DFT results

amorphous Zr63Si22Hf15 oxynitride with 11% N; r²SCAN (remark: a learned potential made the glass); static k value: 18.694